Mg3Au2InGe3 (Cm)
functional: MACE-MPA-0 (machine-learned potential)
remark: doubtful: the cell and its end members may not have kept one structure
energy of mixing ΔE_mix (reference states: Mg3Au2Ge4 and Mg3Au2In4, both in space group C2/m): 3.108 meV atom⁻¹